| compound | symmetry | theory | result |
|---|---|---|---|
| La₂MnIr₄P₃ | P-4m2 | r2SCAN | number of electrons in occupied 5d states per La atom 2.3; La 5d-band center vs. EF (occupied states) -3.33 eV; number of electrons in occupied 4f states per La atom 0.2; La 4f-band center vs. EF (occupied states) -2.38 eV; number of electrons in occupied 3d states per Mn atom 5.6; Mn 3d-band center vs. EF (occupied states) -3.07 eV |
| Ta₅Nb₇ | Cmmm | r2SCAN | number of electrons in occupied 5d states per Ta atom 3.9; Ta 5d-band center vs. EF (occupied states) -1.70 eV; number of electrons in occupied 4d states per Nb atom 4.3; Nb 4d-band center vs. EF (occupied states) -1.66 eV |
| Ag₂CuSnS₄ | I-4 | r2SCAN | number of electrons in occupied 4d states per Ag atom 9.8; Ag 4d-band center vs. EF (occupied states) -3.35 eV; number of electrons in occupied 3d states per Cu atom 9.6; Cu 3d-band center vs. EF (occupied states) -2.05 eV; number of electrons in occupied 5s states per Sn atom 1.2; Sn 5s-band center vs. EF (occupied states) -8.60 eV |
| UV₂Se₆ | C2/m | r²SCAN+rVV10 | number of electrons in occupied 6d states per U atom 2.7; number of electrons in occupied 5f states per U atom 2.8; U 5f-band center vs. EF (occupied states) -0.82 eV; number of electrons in occupied 3d states per V atom 3.7; V 3d-band center vs. EF (occupied states) -1.80 eV; number of electrons in occupied 4p states per Se atom 4.4 |
| Ca₂MgPd₃Ga₄ | P-4m2 | r2SCAN | number of electrons in occupied 4d states per Pd atom 9.4; Pd 4d-band center vs. EF (occupied states) -3.43 eV; number of electrons in occupied 4s states per Ga atom 1.4; Ga 4s-band center vs. EF (occupied states) -6.42 eV; number of electrons in occupied 4p states per Ga atom 2.5; Ga 4p-band center vs. EF (occupied states) -2.58 eV |
| Ni₃AuAs₈ | R-3 | r2SCAN | number of electrons in occupied 3d states per Ni atom 8.7; Ni 3d-band center vs. EF (occupied states) -2.84 eV; number of electrons in occupied 5d states per Au atom 9.3; Au 5d-band center vs. EF (occupied states) -5.89 eV; number of electrons in occupied 4s states per As atom 1.8; As 4s-band center vs. EF (occupied states) -11.24 eV |
| Ba₃PN | Pmc2₁ | r²SCAN+rVV10 | number of electrons in occupied 5p states per Ba atom 6.0; normalized first moment of the occupied Ba 5p projected density of states about the VBM -12.99 eV; number of electrons in occupied 3p states per P atom 4.8; normalized first moment of the occupied P 3p projected density of states about the VBM -1.13 eV; number of electrons in occupied 2p states per N atom 4.7; normalized first moment of the occupied N 2p projected density of states about the VBM -0.82 eV |
| LaCu₃Al₂ | Cmmm | r2SCAN | number of electrons in occupied 5d states per La atom 2.5; La 5d-band center vs. EF (occupied states) -2.27 eV; number of electrons in occupied 4f states per La atom 0.2; La 4f-band center vs. EF (occupied states) -1.95 eV; number of electrons in occupied 3d states per Cu atom 9.7; Cu 3d-band center vs. EF (occupied states) -3.25 eV |